{"formula": "hydroxylated monoclinic HfO2(-111), with 2.3 terminal OH, 2.3 bridging OH and 2.3 H2O per nm²", "case": "one impact of a neutral 25 eV Ar atom, incident along the normal, aimed at a point 0.1 Å from the highest Hf atom, on a line that passes 1.78 Å from O 1.0 Å below the top and 0.10 Å from Hf 2.1 Å below the top, slab at 0 K, at the moment of the greatest force on the projectile", "xc": "PBEsol on r2SCAN geometries", "remark": "not checked against measurements; one trajectory, not a mean", "potential energy relative to the slab at rest and the projectile at infinity [eV]": 19.36}
{"formula": "restructured amorphous Si3N4 with fluorine and NH", "case": "one impact of a neutral 5 eV H atom, incident along the normal, aimed at a point 0.1 Å from the highest Si atom, on a line that passes 0.69 Å from F 0.6 Å above the top and 0.10 Å from Si 0.8 Å below the top, slab at 0 K, at the moment of the greatest force on the projectile", "xc": "PBEsol on r2SCAN geometries", "remark": "not checked against measurements; one trajectory, not a mean; a learned potential made the glass", "potential energy relative to the slab at rest and the projectile at infinity [eV]": 3.44}
{"formula": "Si(100)-(2×1):F with one F per dimer Si atom", "case": "one impact of a neutral 15 eV Ar atom, incident along the normal, aimed at a point 0.1 Å from the middle of the widest gap between the top atoms, on a line that passes 1.89 Å from Si 1.2 Å below the top and 0.15 Å from Si 2.5 Å below the top, slab at 0 K, at the moment of the greatest force on the projectile", "xc": "r2SCAN+rVV10 on r2SCAN geometries", "remark": "not checked against measurements; one trajectory, not a mean", "potential energy relative to the slab at rest and the projectile at infinity [eV]": 8.83}
{"formula": "F/SiO2(101) (α-cristobalite, F coverage 4.9 nm⁻²)", "case": "one impact of a neutral 25 eV Ar atom, incident along the normal, on a line that passes 0.67 Å from F 0.9 Å above the top and 1.21 Å from Si 0.6 Å below the top, slab at 0 K, at the moment of the greatest force on the projectile", "xc": "PBEsol on r2SCAN geometries", "remark": "not checked against measurements; one trajectory, not a mean", "potential energy relative to the slab at rest and the projectile at infinity [eV]": 8.62}